First-principles data

* tetragonal PtPd₂Al (P4/mmm), fixed PtPd₂In cell: PBEsol lowest optical phonon at the zone centre (negative if imaginary) 81.33 cm⁻¹